Simulation summary

At the r2SCAN meta-GGA level, Ta3NbW2Ag2 (Pmm2, no. 25) shows a maximum first-shell W–neighbour separation r_max of 2.765 angstrom. According to r²SCAN+rVV10, Sn3Br4I2 (P-3m1) (-1% biaxial strain in the (0001) plane) has a directionally averaged hole effective mass (harmonic mean) of 1.337 m₀, an E_strained − E_unstrained of 0.710 meV atom⁻¹ and an average in-plane stress (tensile positive) of -0.300 GPa. According to DFT (PBEsol), YTeS (Cm, no. 8) (remark: doubtful) has an average high-frequency dielectric constant of 13.01 and a mean long-wavelength refractive index of 3.607. According to AFQMC, NaNbO3 (Pm-3m) (at 8 GPa) has a K_0 of 236 GPa. As measured, NaNbO3 (Pbcm) at ambient pressure has a bulk modulus of 157.5 GPa (298 K). At the HSE06 hybrid DFT level, MnOs4Co2Pd (I4/mmm, no. 139) (remark: doubtful: the cell isn't fully relaxed) shows a ΔH_f of 0.4 eV per atom. At the HSE06 hybrid DFT level, Cd6InSb (I4/mmm, no. 139) shows a ΔH_f of 0.1 eV per atom. At the HSEsol level, Mg4AuCu2Ga (R-3m, no. 166) shows a computed band gap of 0.0 eV. At the PBEsol+D3(BJ) level, HgCdZnSe3 (Imm2, no. 44) shows a ΔH_f of -0.4 eV per atom. According to MACE-MPA-0 (machine-learned potential), In5NAs2Sb2 (R3m) has a Voigt–Reuss–Hill shear modulus of 12.32 GPa, a Hill Young's modulus E_H of 34.07 GPa, an elastic stiffness c11 of 65.06 GPa, an elastic stiffness c12 of 45.49 GPa, an elastic stiffness c13 of 33.05 GPa and an elastic stiffness c33 of 84.65 GPa. According to r²SCAN+rVV10, CrBrI2 (Ama2) (remark: not the ground state) has a ΔH_f of -1.0 eV per atom. At the r²SCAN+rVV10 level, La2CoAlO6 (R-3, no. 148) shows a directionally averaged hole effective mass (harmonic mean) of 3.355 m₀. According to HSE03, Ba4Sn3Ge9 (Cm, no. 8) ([001] axis strained by +1.6%, remaining dimensions unchanged) has an electronic DOS in a window of about ±0.4 eV centered on the Fermi energy of 0.364 states/eV per atom.